{"formula": "LaPt2PdSi2", "sg": "P-3m1", "xc": "MACE-MPA-0 (machine-learned potential)", "lowest optical phonon frequency at Γ (imaginary shown as negative) [cm⁻¹]": 84.14}
{"formula": "AgNi2W", "sg": "No. 123", "xc": "PBEsol", "lowest optical phonon frequency at Γ (imaginary shown as negative) [cm⁻¹]": 98.46, "phonon-limited basal-plane resistivity at room temperature [μΩ·cm]": 9.350, "c-axis resistivity due to electron-phonon scattering at room temperature [μΩ·cm]": 10.58, "λep": 0.263, "mean free path le of conduction electrons at room temperature [nm]": 10.11}
{"formula": "HO4Rb3Se", "sg": "No. 215", "case": "on the lattice of Cs3SeO4H", "xc": "r²SCAN", "lowest optical phonon frequency at Γ (imaginary shown as negative) [cm⁻¹]": 41.93, "mean electronic dielectric constant ε∞": 2.261, "static refractive index n(0) averaged over directions": 1.504, "signed birefringence (nε − nω)": 0.000}
{"formula": "C3NbSiW", "sg": "No. 156", "case": "-1.6% biaxial strain in the (10-10) plane", "xc": "r²SCAN", "lowest optical phonon frequency at Γ (imaginary shown as negative) [cm⁻¹]": 86.87}
{"formula": "CdHg2SeTe2", "sg": "I-4m2", "xc": "r²SCAN", "lowest optical phonon frequency at Γ (imaginary shown as negative) [cm⁻¹]": 21.00}
{"formula": "Zr2Zn2GaGe", "sg": "P-6m2", "xc": "HSE06", "lowest optical phonon frequency at Γ (imaginary shown as negative) [cm⁻¹]": 75.36}
{"formula": "GeSY2", "sg": "No. 122", "case": "on the lattice of In2GeS", "xc": "PBEsol", "lowest optical phonon frequency at Γ (imaginary shown as negative) [cm⁻¹]": -50.09}
{"formula": "HSeTeY", "sg": "No. 6", "xc": "rVV10", "lowest optical phonon frequency at Γ (imaginary shown as negative) [cm⁻¹]": 33.31}
{"formula": "S3Y2", "sg": "No. 15", "xc": "r²SCAN", "lowest optical phonon frequency at Γ (imaginary shown as negative) [cm⁻¹]": 93.90, "average lattice thermal conductivity at room temperature [W/m·K]": 4.299, "mean κ_lat of the monoisotopic crystal at room temperature [W/m·K]": 4.313}
{"formula": "Li3Te4V", "sg": "No. 215", "xc": "HISS", "lowest optical phonon frequency at Γ (imaginary shown as negative) [cm⁻¹]": 30.30}
{"formula": "NbPtTa", "sg": "No. 69", "xc": "SevenNet-l3i5 (machine-learned potential)", "remark": "doubtful: it relaxed to a cell whose proportions differ from the given one's by over 8%", "lowest optical phonon frequency at Γ (imaginary shown as negative) [cm⁻¹]": 21.86}
{"formula": "BaPt2Zn3", "sg": "No. 191", "xc": "PET-MAD-S 1.6 (machine-learned potential)", "lowest optical phonon frequency at Γ (imaginary shown as negative) [cm⁻¹]": 71.01}
{"formula": "ordered CaIn0.5Ga0.5N", "sg": "No. 99", "case": "at 3 GPa", "xc": "PET-OMat-S (machine-learned potential)", "lowest optical phonon frequency at Γ (imaginary shown as negative) [cm⁻¹]": 110.3}
{"formula": "F2IK", "sg": "No. 194", "case": "-3% biaxial strain in the (10-10) plane", "xc": "PBEsol", "lowest optical phonon frequency at Γ (imaginary shown as negative) [cm⁻¹]": -34.90}
{"formula": "CaLaSi2", "sg": "Cmcm", "xc": "HSE06", "lowest optical phonon frequency at Γ (imaginary shown as negative) [cm⁻¹]": 106.3}
{"formula": "ordered Mg0.5Zn0.25Cd0.25S", "sg": "No. 82", "xc": "PBEsol", "lowest optical phonon frequency at Γ (imaginary shown as negative) [cm⁻¹]": 77.90, "mean electronic dielectric constant ε∞": 5.037, "static refractive index n(0) averaged over directions": 2.244, "signed birefringence (nε − nω)": 0.013}
{"formula": "C2N3Nb6O", "sg": "No. 8", "case": "+1.2% biaxial strain in the (001) plane", "xc": "SevenNet-l3i5 (machine-learned potential)", "lowest optical phonon frequency at Γ (imaginary shown as negative) [cm⁻¹]": 125.3}
{"formula": "γ-AlTi", "sg": "No. 123", "case": "+1.2% shear strain between [001] and [110]", "xc": "HSE06", "lowest optical phonon frequency at Γ (imaginary shown as negative) [cm⁻¹]": 274.9}
{"formula": "Nb3W4", "sg": "No. 139", "xc": "PET-OMat-S (machine-learned potential)", "lowest optical phonon frequency at Γ (imaginary shown as negative) [cm⁻¹]": 63.58}
{"formula": "AlCoRu", "sg": "No. 63", "xc": "HSE06", "lowest optical phonon frequency at Γ (imaginary shown as negative) [cm⁻¹]": 126.2}
{"formula": "Ba2C4CaO12Zn", "sg": "No. 6", "xc": "r²SCAN", "lowest optical phonon frequency at Γ (imaginary shown as negative) [cm⁻¹]": -68.41, "mean electronic dielectric constant ε∞": 2.855, "static refractive index n(0) averaged over directions": 1.690}
{"formula": "Gd3Na2RbS6", "sg": "No. 12", "xc": "SevenNet-l3i5 (machine-learned potential)", "lowest optical phonon frequency at Γ (imaginary shown as negative) [cm⁻¹]": 67.81}
{"formula": "Cd4Co", "sg": "No. 87", "xc": "PET-OMat-S (machine-learned potential)", "lowest optical phonon frequency at Γ (imaginary shown as negative) [cm⁻¹]": 47.59}
{"formula": "chalcopyrite Sb2SnZn", "xc": "optPBE-vdW", "lowest optical phonon frequency at Γ (imaginary shown as negative) [cm⁻¹]": 39.87}